transition state of the gas-phase ligand metathesis of ScBr₃ with SiCl₄ yielding ScBr₂Cl and SiBrCl₃, on the singlet surface by ωB97X-D3(BJ) → Si···Br separation in the nascent bond 2.52 angstrom, MBO of the forming Si–Br bond 0.66
product-side complex on the gas-phase ligand-exchange pathway from WH₃Br₂ + SiH₄ to WH₄Br + SiH₃Br, total electron spin 1/2 by ωB97X-D3(BJ) → d(Si–Br) for the bond formed by the reaction 2.29 angstrom, MBO(Si–Br) for the bond formed during the reaction 0.96